amorphous indium zinc oxide with an atomic In:Zn ratio of 1:2, O atom (bonded to 2 In and 2 Zn; 3.42 Å from the defect) at an O vacancy holding one H (charge -1; as H on metal; the missing O was bonded to 2 In and 2 Zn; nearest metals Zn at 1.9 Å, In at 2.1 Å, In at 2.3 Å, Zn at 2.7 Å and Zn at 3.2 Å) by DFT (r2SCAN) (remark: such values missed their lab check; a learned potential made the glass; it may ionize in a larger cell; metals trap two of the electrons, and in HSE06 such forms are almost never as stable as charge +1) => oxygen-17 quadrupolar coupling C_Q 2.47 MHz, quadrupolar asymmetry 0.74
amorphous indium zinc oxide with an atomic In:Zn ratio of 1:3, O atom (neighbours Zn at 1.92 Å (which has 4 O), Zn at 1.95 Å (3 O), Zn at 1.98 Å (4 O), Zn at 2.05 Å (4 O); 2.71 Å from the defect) at an O vacancy (charge 0; the missing O was bonded to 1 In and 3 Zn; nearest metals Zn at 1.5 Å, Zn at 1.5 Å, In at 2.1 Å, Zn at 2.5 Å and Zn at 3.0 Å) by DFT (r2SCAN) (remark: such values missed their lab check; a learned potential made the glass; it may ionize in a larger cell) => oxygen-17 quadrupolar coupling C_Q 3.12 MHz, quadrupolar asymmetry 0.16
amorphous In-Ga-Zn oxide (In:Ga:Zn = 1:1:2), O atom (of a hydroxyl; neighbours Ga at 1.85 Å (which has 4 O), Zn at 1.97 Å (4 O); H at 0.996 Å; 1.0 Å from the defect) at interstitial H (charge -1; as a hydroxyl; nearest metals Ga at 2.3 Å, Zn at 2.5 Å, Ga at 2.5 Å, Ga at 2.8 Å and Zn at 3.0 Å) by HSE06 on r2SCAN geometries (remark: such values missed their lab check; a learned potential made the glass; metals trap two of the electrons, and in HSE06 such forms are almost never as stable as charge +1; includes a lasting rearrangement of the glass) => oxygen-17 quadrupolar coupling C_Q 6.01 MHz, quadrupolar asymmetry 0.50
amorphous In-Ga-Zn-O (In:Ga:Zn = 2:3:1), O atom (bonded to 2 In, 1 Ga and 1 Zn; 3.43 Å from the defect) at an O vacancy holding two H (charge +2; as one H on metal and a hydroxyl; the missing O was bonded to 2 In and 1 Ga; nearest metals Ga at 1.8 Å, In at 2.1 Å, In at 2.5 Å, Ga at 2.9 Å and Zn at 3.1 Å) by LAK on r2SCAN geometries (remark: such values missed their lab check; a learned potential made the glass) => oxygen-17 quadrupolar coupling C_Q 1.95 MHz
amorphous gallium zinc oxide with an atomic Ga:Zn ratio of 1:1, O atom (bonded to 1 Ga and 3 Zn; 3.34 Å from the defect) at interstitial H (charge -1; as a hydroxyl; nearest metals Ga at 2.5 Å, Zn at 2.6 Å, Zn at 2.8 Å, Zn at 2.8 Å and Ga at 3.1 Å) by LAK on r2SCAN geometries (remark: such values missed their lab check; a learned potential made the glass; metals trap two of the electrons; includes a lasting rearrangement of the glass; the sign means little, as η is near 1) => oxygen-17 quadrupolar coupling C_Q 1.58 MHz
amorphous In-Ga-Zn-O (In:Ga:Zn = 2:1:1), O atom (bonded to 3 In; 3.26 Å from the defect) at interstitial H (charge +1; as a hydroxyl; nearest metals Ga at 2.3 Å, In at 2.6 Å, In at 2.8 Å, Ga at 3.1 Å and In at 3.2 Å) by LAK on r2SCAN geometries (remark: such values missed their lab check; a learned potential made the glass; includes a lasting rearrangement of the glass) => oxygen-17 quadrupolar coupling C_Q 4.04 MHz
amorphous Ga2O3, O atom (bonded to 3 Ga at 1.83 to 2.01 Å) (the highest in coupling of 5 such), defect-free, quenched sample 6 by HSE06 on r2SCAN geometries (remark: such values missed their lab check; a learned potential made the glass) => oxygen-17 quadrupolar coupling C_Q 6.48 MHz
amorphous In-Ga-Zn oxide (In:Ga:Zn = 1:4:1), O atom (bonded to 2 In, 1 Ga and 1 Zn; 2.86 Å from the defect) at an O vacancy (charge 0; the missing O was bonded to 2 Ga and 1 Zn; nearest metals Ga at 1.5 Å, Ga at 1.6 Å, Zn at 2.2 Å, Zn at 3.6 Å and Zn at 3.6 Å) by LAK on r2SCAN geometries (remark: such values missed their lab check; a learned potential made the glass) => oxygen-17 quadrupolar coupling C_Q 2.07 MHz
amorphous indium gallium oxide with an atomic In:Ga ratio of 3:1, O atom (bonded to 1 In and 2 Ga; 2.35 Å from the defect) at an O vacancy holding two H (charge +2; as one H on metal and a hydroxyl; the missing O was bonded to 2 In and 2 Ga; nearest metals Ga at 1.8 Å, In at 2.4 Å, Ga at 2.4 Å, In at 2.4 Å and Ga at 3.4 Å) by HSE06 on r2SCAN geometries (remark: such values missed their lab check; a learned potential made the glass; the sign means little, as η is near 1) => oxygen-17 quadrupolar coupling C_Q -6.05 MHz
amorphous In-Ga-Zn-O (In:Ga:Zn = 2:1:2), O atom (bonded to 2 In and 1 Ga; 3.36 Å from the defect) at an O vacancy (charge 0; the missing O was bonded to 2 Ga and 1 Zn; nearest metals Ga at 1.3 Å, Zn at 1.9 Å, Ga at 2.7 Å, Zn at 2.8 Å and In at 3.4 Å) by LAK on r2SCAN geometries (remark: such values missed their lab check; a learned potential made the glass; includes a lasting rearrangement of the glass) => oxygen-17 quadrupolar coupling C_Q 6.33 MHz
amorphous gallium zinc oxide with an atomic Ga:Zn ratio of 1:5, O atom (bonded to 2 Ga and 1 Zn at 1.86 to 2.06 Å), defect-free, quenched sample 7 by DFT (r2SCAN) (remark: such values missed their lab check; a learned potential made the glass) => oxygen-17 quadrupolar coupling C_Q 4.70 MHz, quadrupolar asymmetry 0.80
amorphous In-Ga oxide (In:Ga = 2:1), O atom (bonded to 2 In and 2 Ga at 1.97 to 2.19 Å), defect-free, quenched sample 5 by HSE06 on r2SCAN geometries (remark: such values missed their lab check; a learned potential made the glass) => oxygen-17 quadrupolar coupling C_Q 3.16 MHz
amorphous In-Ga-Zn-O (In:Ga:Zn = 5:1:6), O atom (bonded to 1 In, 1 Ga and 1 Zn; 3.14 Å from the defect) at an O vacancy holding two H (charge +2; as one H on metal and a hydroxyl; the missing O was bonded to 2 In and 1 Ga; nearest metals Ga at 1.8 Å, In at 2.3 Å, In at 2.4 Å, Zn at 3.4 Å and Zn at 3.7 Å) by HSE06 on r2SCAN geometries (remark: such values missed their lab check; a learned potential made the glass) => oxygen-17 quadrupolar coupling C_Q 4.54 MHz
amorphous indium zinc oxide with an atomic In:Zn ratio of 2:1, O atom (bonded to 3 In and 1 Zn at 1.98 to 2.52 Å), defect-free, quenched sample 8 by HSE06 on r2SCAN geometries (remark: such values missed their lab check; a learned potential made the glass) => oxygen-17 quadrupolar coupling C_Q -3.21 MHz
amorphous indium gallium oxide with an atomic In:Ga ratio of 1:1, O atom (bonded to 1 In and 2 Ga; 2.92 Å from the defect) at an O vacancy holding one H (charge +1; as H on metal; the missing O was bonded to 1 In and 2 Ga; nearest metals Ga at 1.9 Å, Ga at 1.9 Å, In at 2.4 Å, In at 3.4 Å and Ga at 3.5 Å) by DFT (r2SCAN) (remark: such values missed their lab check; a learned potential made the glass) => oxygen-17 quadrupolar coupling C_Q 5.24 MHz, quadrupolar asymmetry 0.24
amorphous In-Ga-Zn oxide (In:Ga:Zn = 3:2:1), O atom (bonded to 1 Ga and 2 Zn; 3.32 Å from the defect) at an O vacancy holding two H (charge 0; as two H on metals; the missing O was bonded to 2 In and 1 Ga; nearest metals Ga at 2.0 Å, In at 2.0 Å, In at 2.2 Å, Ga at 3.2 Å and Ga at 3.4 Å) by HSE06 on r2SCAN geometries (remark: such values missed their lab check; a learned potential made the glass) => oxygen-17 quadrupolar coupling C_Q 5.49 MHz
In2O3 (amorphous), O atom (bonded to 4 In; 2.87 Å from the defect) at interstitial H (charge -1; as H on metal; nearest metals In at 2.1 Å, In at 2.2 Å, In at 2.4 Å, In at 2.5 Å and In at 3.2 Å) by LAK on r2SCAN geometries (remark: such values missed their lab check; a learned potential made the glass; usually not the lowest form at this charge; includes a lasting rearrangement of the glass) => oxygen-17 quadrupolar coupling C_Q -2.94 MHz
amorphous In-Ga-Zn-O (In:Ga:Zn = 3:1:1), O atom (bonded to 4 In; 3.26 Å from the defect) at an O vacancy with one H 2.9 Å away (charge -1; as H on metal; the missing O was bonded to 2 In, 1 Ga and 1 Zn; the metals nearest to the vacant site are Ga at 1.4 Å, In at 2.0 Å, In at 2.2 Å, Zn at 2.4 Å and Ga at 3.2 Å) by HSE06 on r2SCAN geometries (remark: such values missed their lab check; a learned potential made the glass; the structure isn't a minimum in HSE06; it may ionize in a larger cell; metals trap two of the electrons, and in HSE06 such forms are almost never as stable as charge +1) => oxygen-17 quadrupolar coupling C_Q 4.10 MHz
low-density a-InGaZnO4 (ρ = 5.24 g/cm³), O atom (bonded to 1 In and 2 Ga; 2.74 Å from the defect) at an O vacancy with one H 2.4 Å away (charge -1; as H on metal; the missing O was bonded to 1 Ga and 2 Zn; the metals nearest to the vacant site are Zn at 1.5 Å, Ga at 1.6 Å, Zn at 1.6 Å, Zn at 3.5 Å and Ga at 3.6 Å) by HSE06 on r2SCAN geometries (remark: such values missed their lab check; a learned potential made the glass; metals trap two of the electrons, and in HSE06 such forms are almost never as stable as charge +1) => oxygen-17 quadrupolar coupling C_Q 5.88 MHz
amorphous In-Ga oxide (In:Ga = 1:5), O atom (bonded to 3 Ga; 2.81 Å from the defect) at an O vacancy holding one H (charge -1; as H on metal; the missing O was bonded to 4 Ga; nearest metals Ga at 1.4 Å, Ga at 1.8 Å, Ga at 2.3 Å, Ga at 2.5 Å and Ga at 3.3 Å) by DFT (r2SCAN) (remark: such values missed their lab check; a learned potential made the glass; it may ionize in a larger cell; metals trap two of the electrons, and in HSE06 such forms are almost never as stable as charge +1; the sign means little, as η is near 1) => oxygen-17 quadrupolar coupling C_Q 4.41 MHz, quadrupolar asymmetry 0.97
amorphous indium zinc oxide with an atomic In:Zn ratio of 5:1, O atom (bonded to 3 In and 1 Zn at 1.99 to 2.23 Å), defect-free, quenched sample 3 by DFT (r2SCAN) (remark: such values missed their lab check; a learned potential made the glass) => oxygen-17 quadrupolar coupling C_Q 1.88 MHz, quadrupolar asymmetry 0.52
amorphous indium zinc oxide with an atomic In:Zn ratio of 1:5, O atom (bonded to 1 In and 2 Zn; to 1 In and 3 Zn without the defect; 2.71 Å from the defect) at an O vacancy holding two H (charge 0; as two H on metals; the missing O was bonded to 4 Zn; nearest metals Zn at 1.7 Å, Zn at 2.0 Å, Zn at 2.1 Å, Zn at 2.6 Å and In at 3.1 Å) by HSE06 on r2SCAN geometries (remark: such values missed their lab check; a learned potential made the glass) => oxygen-17 quadrupolar coupling C_Q 4.44 MHz
amorphous In-Ga-Zn-O (In:Ga:Zn = 1:1:4), O atom (bonded to 2 Ga and 2 Zn; to 2 Ga and 1 Zn without the defect; 2.56 Å from the defect) at an O vacancy holding one H (charge -1; as H on metal; the missing O was bonded to 2 Ga and 2 Zn; nearest metals Zn at 1.3 Å, Ga at 1.9 Å, Ga at 2.4 Å, Zn at 2.5 Å and Zn at 2.9 Å) by LAK on r2SCAN geometries (remark: such values missed their lab check; a learned potential made the glass; metals trap two of the electrons, and in HSE06 such forms are almost never as stable as charge +1) => oxygen-17 quadrupolar coupling C_Q 3.75 MHz
amorphous In-Ga-Zn-O (In:Ga:Zn = 4:1:1), O atom (bonded to 4 In; 3.94 Å from the defect) at an O vacancy with one H 4.0 Å away (charge -1; as H on metal; the missing O was bonded to 4 In; the metals nearest to the vacant site are In at 1.7 Å, In at 1.9 Å, In at 2.0 Å, Zn at 3.7 Å and Ga at 3.8 Å) by LAK on r2SCAN geometries (remark: such values missed their lab check; a learned potential made the glass; metals trap two of the electrons, and in HSE06 such forms are almost never as stable as charge +1) => oxygen-17 quadrupolar coupling C_Q -1.60 MHz
amorphous gallium zinc oxide with an atomic Ga:Zn ratio of 5:1, O atom (bonded to 2 Ga and 1 Zn at 1.84 to 2.08 Å), defect-free, quenched sample 5 by HSE06 on r2SCAN geometries (remark: such values missed their lab check; a learned potential made the glass) => oxygen-17 quadrupolar coupling C_Q 5.73 MHz
amorphous In-Ga-Zn-O (In:Ga:Zn = 2:1:3), O atom (bonded to 1 In and 2 Ga; 3.38 Å from the defect) at an O vacancy holding one H (charge +1; as H on metal; the missing O was bonded to 3 In; nearest metals In at 2.1 Å, In at 2.2 Å, In at 2.6 Å, Ga at 2.7 Å and Ga at 3.2 Å) by HSE06 on r2SCAN geometries (remark: such values missed their lab check; a learned potential made the glass) => oxygen-17 quadrupolar coupling C_Q 4.25 MHz
amorphous indium zinc oxide with an atomic In:Zn ratio of 1:1, O atom (bonded to 3 In; 2.45 Å from the defect) at interstitial H (charge -1; as a hydroxyl; nearest metals In at 2.6 Å, In at 2.7 Å, In at 3.2 Å, In at 3.2 Å and In at 3.4 Å) by DFT (r2SCAN) (remark: such values missed their lab check; a learned potential made the glass; it may ionize in a larger cell; metals trap two of the electrons, and in HSE06 such forms are almost never as stable as charge +1) => oxygen-17 quadrupolar coupling C_Q -3.31 MHz, quadrupolar asymmetry 0.63
amorphous In-Ga-Zn-O (In:Ga:Zn = 2:2:1), O atom (bonded to 1 In, 1 Ga and 1 Zn; to 1 In and 2 Ga without the defect; 3.69 Å from the defect) at interstitial H (charge +1; as a hydroxyl; nearest metals In at 2.7 Å, Zn at 2.9 Å, In at 3.0 Å, Zn at 3.0 Å and In at 3.0 Å) by DFT (r2SCAN) (remark: such values missed their lab check; a learned potential made the glass; includes a lasting rearrangement of the glass) => oxygen-17 quadrupolar coupling C_Q 4.84 MHz, quadrupolar asymmetry 0.76
amorphous In-Ga-Zn-O (In:Ga:Zn = 10:1:1), O atom (bonded to 3 In; 3.10 Å from the defect) at an O vacancy holding one H (charge -1; as H on metal; the missing O was bonded to 4 In; nearest metals In at 2.0 Å, In at 2.5 Å, In at 2.5 Å, Ga at 2.7 Å and In at 3.2 Å) by HSE06 on r2SCAN geometries (remark: such values missed their lab check; a learned potential made the glass; it may ionize in a larger cell; metals trap two of the electrons, and in HSE06 such forms are almost never as stable as charge +1; includes a lasting rearrangement of the glass) => oxygen-17 quadrupolar coupling C_Q 3.76 MHz
amorphous gallium zinc oxide with an atomic Ga:Zn ratio of 2:1, O atom (bonded to 2 Ga and 1 Zn; 3.73 Å from the defect) at an O vacancy holding two H (charge +2; as one H on metal and a hydroxyl; the missing O was bonded to 2 Ga and 1 Zn; nearest metals Zn at 1.7 Å, Ga at 1.8 Å, Ga at 3.1 Å, Ga at 3.3 Å and Ga at 3.3 Å) by LAK on r2SCAN geometries (remark: such values missed their lab check; a learned potential made the glass; includes a lasting rearrangement of the glass) => oxygen-17 quadrupolar coupling C_Q 4.63 MHz
amorphous indium gallium oxide with an atomic In:Ga ratio of 1:2, O atom (bonded to 1 In and 2 Ga; 3.02 Å from the defect) at an O vacancy (charge 0; the missing O was bonded to 1 In and 3 Ga; nearest metals Ga at 1.6 Å, Ga at 1.7 Å, Ga at 2.3 Å, In at 2.7 Å and Ga at 3.2 Å) by HSE06 on r2SCAN geometries (remark: such values missed their lab check; a learned potential made the glass) => oxygen-17 quadrupolar coupling C_Q 4.67 MHz
amorphous In-Ga-Zn oxide (In:Ga:Zn = 1:3:2), O atom (bonded to 3 Ga at 1.79 to 2.02 Å), defect-free, quenched sample 6 by DFT (r2SCAN) (remark: such values missed their lab check; a learned potential made the glass) => oxygen-17 quadrupolar coupling C_Q 6.41 MHz, quadrupolar asymmetry 0.27